First-principles data

When the Te–vacancy pair (Te_Si–Va_Si) in diamond cubic Si (charge state 0, S = 1, approximately C_3v symmetry) is calculated with r2SCAN on HSE06 geometries (remark: the ground state is unsure), the sum of Si atomic spin populations is 1.98 electrons and the sum of Te atomic spin populations is 0.02 electrons.